| crystal | method | separation work [J/m²] | smallest cross-interface atomic separation [angstrom] | interfacial dipole shift [eV] |
|---|---|---|---|---|
| Pnma BaSi2O5(100) on R-3c Al2O3(01-12) | r²SCAN+rVV10 | 0.859 | 1.88 | -3.21 |